{"compound": "Sc5InN6", "space_group": "C2/m", "method": "PBE", "hole mass (harmonic mean over directions) [m_e]": 0.491}
{"compound": "WSTe", "space_group": "P-3m1", "system": "sheet, 3 ML", "method": "PBE+D3(BJ)", "hole mass (harmonic mean over directions) [m_e]": 0.463}